formula; space group; functional; result
Ga1 In3 Zr12; P4/mmm, #123; r2SCAN; "zz component of the Ga electric-field-gradient tensor in its principal axis system -0.74 ×10²¹ V/m²; EFG asymmetry parameter η at the Ga site 0.00; magnitude of e²qQ/h at the Ga site 3.04 MHz; highest ν_NQR(Ga) 1.52 MHz"
CoRuS2; P-4m2; r2SCAN+rVV10; DOS at the Fermi level 0.33 per eV per atom
In1 La4 Ni1; P2_1/m, #11; r2SCAN; "bulk resistivity times mean free path along the axis where the product is largest 36.8 ×10⁻¹⁶ Ω m²; degree of transport spin polarisation 2 %"
Na3CaB5O10; P-1; r2SCAN; "elastic stiffness constant C44 25.6 GPa; elastic stiffness constant C55 28.7 GPa; elastic stiffness constant C66 19.6 GPa; elastic stiffness constant C14 10.5 GPa; elastic stiffness constant C15 12.8 GPa; elastic stiffness constant C16 -0.9 GPa"
Ir1 Li6 O6 Tl1; R-3m, #166; HSE06; calculated smallest direct band-gap energy Eg,dir 1.62 eV
Ca2 Cu2 Sr1; P4/mbm, #127; r2SCAN; DOS at the Fermi level 0.87 per eV per atom
Cd1 Cu1 F6 Rb2; P4/mmm, #123; r2SCAN; electron effective mass 23.00 m0
B2 Co5 Ga1 Zn2; P4/mbm, #127; r2SCAN; "Co 3d PDOS per atom integrated over occupied states 8.0; normalized first moment of the occupied Co 3d projected density of states about EF -1.77 eV; Zn 3d PDOS per atom integrated over occupied states 10; normalized first moment of the occupied Zn 3d projected density of states about EF -7.22 eV; Ga 4s PDOS per atom integrated over occupied states 1.2; normalized first moment of the occupied Ga 4s projected density of states about EF -7.55 eV"